Calculated properties

| Compound | Space group | Case | Functional | Remark | Result |
|---|---|---|---|---|---|
| Nb5Fe4Si4 | I4/m | neutral Nb_{Fe}, 26-atom supercell, referenced to the pure elements | TM | doubtful: it includes the strain energy of another functional's geometry | formation enthalpy 0.96 eV |
| YCo2BGe | I4mm | - | r²SCAN+rVV10 | - | volume 13.3 Å^3/atom |
| IrRh3 | Pmmm | (110) surface, 6.6 Å film | SOGGA | - | WF 5.20 eV |
| Cs2AgAs | Cmcm | - | DFT-HSE06 | doubtful: the result may have an error that comes from the set-up or the analysis | B_0 13 GPa |